Computed values

Q: What does DD-r2SCANH with spin-orbit coupling give for B8 BeSe?
A: The theoretical band gap E_g is 1.19 eV.
Experiment gives BeSe (adamantine, F-43m) a band gap of 4.3 eV (300 K).

Q: What does r2SCAN give for Al3FeHf2 (R-3m, No. 166) (wavelength: 633, thickness: 10)?
A: The b* (yellowness/blueness) is 1, the CIELAB chroma is 1, the solar-weighted absorptance of a planar surface is 44 %, the visible light transmission (VLT) at 10 nm film thickness is 26 %, the photon-energy span of the hyperbolic band is 0.00 eV and the reflectance difference between polarizations at 633 nm is 5 points.